Calculated properties

[rev-vdW-DF2] SiH3N(CH3)2 adsorbed on Si-terminated CoSi2(111) precovered with 2.7 Me-amd per nm², 1.49 nm² cell, Me-amd: N,N'-dimethylacetamidinate (remark: an adsorbed state may be short-lived; the layer has a lower arrangement that the search missed): C-N bond length of the adsorbed species = 1.46 angstrom, N-Si bond length of the adsorbed species = 1.73 angstrom, longest Si-H bond length in the adsorbate = 1.51 angstrom